cubic PdTl2F6 (Fm-3m, cubic), (110) face, 6.0 Å film
functional: DFT-PBEsol
surface energy per unit area: 0.1 J m-2

beta-lithium alanate
functional: PET-OMAD-S (machine-learned potential)
formation energy from the elements: -0.2 eV/atom
experimental value: LiAlH4 (monoclinic, P21/c): formation enthalpy -117 kJ/mol (298.15 K)

orthorhombic Mg2Cu (Fddd, orthorhombic), (010) face, 8.9 Å film
functional: optB88-vdW
calculated electronic band gap: 0.0 eV
experimental value: bulk Mg2Cu (Fddd): band gap 0 eV (metallic, no gap)

In3GaAl2P6 (C222)
functional: rSCAN
calculated electronic band gap: 1.9 eV

tetragonal Mg2YPd5 (I4/mmm, tetragonal), point defect N_i (q = 0), 32-atom cell, from the pure elements
functional: rev-vdW-DF2
remark: doubtful: it includes the strain energy of another functional's geometry
formation energy: 0.9 eV

AgInSe2 (R-3m)
functional: DFT-r2SCAN
remark: doubtful: the average over energy may be far from the value at the Fermi level itself, and can even change the other way
D(E) averaged from about 0.4 eV below to about 0.4 eV above EF: 0.268 states/eV per atom

tetragonal Ba8Sb5Te (I-4, tetragonal), point defect Te_Sb (q = 0) (site 1 of 2), 28-atom cell
functional: HISS
remark: doubtful: the average over energy may be far from the value at the Fermi level itself, and can even change the other way
D(E) averaged from about 0.4 eV below to about 0.4 eV above EF: 0.513 states/eV per atom

tetragonal Na4SnSe4 (P-42_1c, tetragonal)
functional: DFT-HSE06
calculated minimum vertical band gap: 2.497 eV

tetragonal Sr2NiO3Cl (P4/nmm, tetragonal), (100) face, 9.5 Å film
functional: HISS
work function: 5.3 eV

Mn2FeCo (I4/mmm), (100) surface, 3.4 Å film
functional: DFT-PBEsol
average nearest-neighbor distance ⟨dNN⟩: 2.307 angstrom
z_max − z_min of the slab's atomic positions: 2.306 angstrom
shortest interatomic distance: 2.226 angstrom

MnGaGe (P4/nmm), Hg substituting for Ga, 1 in 8
functional: DFT-r2SCAN
substitutional energy: 0.7 eV

MnPt2Se6, point defect P_Se (next to 1 Mn and 2 Pt) in a sheet, 1 in 18
functional: DFT-r2SCAN
substitutional energy: 1.2 eV

tetragonal Pd8Ag (I4/mmm, tetragonal)
functional: DFT-r2SCAN
cell parameter a: 8.338 angstrom
lattice constant c: 3.940 angstrom
density: 11.63 g/cm³
average nearest-neighbor distance ⟨dNN⟩: 2.771 angstrom
shortest interatomic distance: 2.767 angstrom

Rh3Pt (P63/mmc), neutral Pt vacancy, 24-atom cell, Pt-rich
functional: DFT-PBEsol
formation energy: 1.8 eV

tetragonal Ag2AlBO4 (I-4, tetragonal), (100) face, 7.2 Å film
functional: DFT-HSE06
calculated electronic band gap: 2.5 eV

famatinite-type Cu3AsSe4, point defect Co_As, 1 in 4
functional: DFT-HSE06
M_tot per cell: 2.808 μ_B
largest local spin magnetic moment μ_spin: 2.363 μ_B